mBEEF run on InAl5P4As2 (Pm, no. 6), V(P)^0 center (site 3 of 4), vs. pure elements, 24 atoms/cell (remark: doubtful: it includes the strain energy of another functional's geometry) finished: defect formation energy = 3.27 eV